DFT results

Compound & Case & Functional & Remark & Result \\
\hline
hydroxyl-covered monoclinic HfO₂(1̄11) with OH densities of 2.3 nm⁻² (terminal) and 2.3 nm⁻² (bridging) & C atom (bonded to 4 C) of intact adsorbed dicobalt hexacarbonyl tert-butylacetylene, coverage 0.76 per nm² & r²SCAN ΔSCF on r²SCAN+rVV10 geometries & not checked against measurements; less sure, as electrons probably drifted into a level that the hole pulls down & core-level C 1s binding-energy shift (relative to C bonded to 4 C in gaseous CCTBA) -0.07 eV; final-state (screening) part of the C 1s shift (relative to C bonded to 4 C in gaseous CCTBA) -0.69 eV \\
0.25 ML O(hcp)/Ru(0001)-(2×2) & C atom (in C8H13Pt; bonded to H, 2 C and Pt; one of 4 alike) of the adsorbed product of the step Pt(MeCp)Me3 → Pt(MeCp)Me2* + Me*, coverage 0.99 per nm² & RPBE ΔSCF on r²SCAN+rVV10 geometries & not checked against measurements; the product may have lower forms & core-level C 1s binding-energy shift (relative to C bonded to H, 2 C and Pt in gaseous Pt(MeCp)Me3, C-C 1.43 Å, C-Pt 2.33 Å, after adding the adsorbate-free surface's work function) -0.48 eV \\
bare (001) surface of C54-TiSi₂ & C atom (in C3H9Si; bonded to 3 H and Si; one of 2 alike) of reacted SiMe3(OMe) (split into C3H9Si (on Si and Ti) and CH3O (on Ti)), coverage 0.64 per nm² & r²SCAN ΔSCF on r²SCAN+rVV10 geometries & not checked against measurements; the thin slab distorts; the surface is metastable, as it has a lower form; other products may be lower & core-level C 1s binding-energy shift (relative to C bonded to 3 H and Si in gaseous SiMe3(OMe), after adding the adsorbate-free surface's work function) -1.83 eV; initial-state part of the C 1s shift (relative to C bonded to 3 H and Si in gaseous SiMe3(OMe), after adding the adsorbate-free surface's work function) 0.31 eV; final-state (screening) part of the C 1s shift (relative to C bonded to 3 H and Si in gaseous SiMe3(OMe), after adding the adsorbate-free surface's work function) -2.14 eV \\
β-Si3N4(0001) with 6.0 F and 6.0 NH per nm² & C atom (bonded to 3 H and O; one of 4 alike) of intact adsorbed Hf(OMe)4, coverage 0.67 per nm² & PBEsol ΔSCF on r²SCAN+rVV10 geometries & not checked against measurements; at best metastable, as a reacted form is lower & C 1s binding energy shift relative to C bonded to 3 H and O in gas-phase Hf(OMe)4 -0.72 eV \\